Crystal & System & Functional & ΔZPE‡ (transition state minus adsorbed state) [eV] & Difference in zero-point energy between the transition state and the separated reactants [eV] & Zero-point correction to E_ads before reaction [eV] & ZPE(separated products) − ZPE(separated reactants) [eV] \\
\hline
SiO2(101) surface (α-cristobalite) bearing 4.9 OH/nm² as single silanols & reaction O-Ge(OMe)3* + Sb(SiMe3)3 → O-Ge(OMe)2(Sb(SiMe3)2)* + SiMe3(OMe) (ligand swap with a co-reactant; following O-H* + Ge(OMe)4 → O-Ge(OMe)3* + MeOH; the grafted Ge is bonded to one O of the surface), 1.63 nm² slab cell & r2SCAN+rVV10 & -0.02 & -0.02 & 0.00 & 0.01 \\